First-principles data

GaAl3As4 [P-43m], Si on Ga's site / r²SCAN with HSE06 band edges / ε(+1/0) − E_v 1.88 eV / E_c − ε(+1/0) 0.02 eV
BaGe2As2 [P42mc], Se on As's site, in the growth that favours it most / r²SCAN+rVV10 with HSE06 band edges / formation energy E_f of the defect with charge +1 for a Fermi level at the top of the valence band 1.00 eV / formation energy E_f of the defect with charge 0 for a Fermi level at the top of the valence band 1.69 eV / formation energy E_f of the defect with charge -1 for a Fermi level at the top of the valence band 2.41 eV
zinc blende aluminium arsenide, Hᵢ–Hᵢ complex / r2SCAN (remark: at or just beyond a band edge in HSE06) / ε(0/-2) − E_v 1.91 eV
La3ScO6 [R-3], (11-20) surface, ending in half a plane of La over O / r2SCAN / computed band gap at the surface 2.50 eV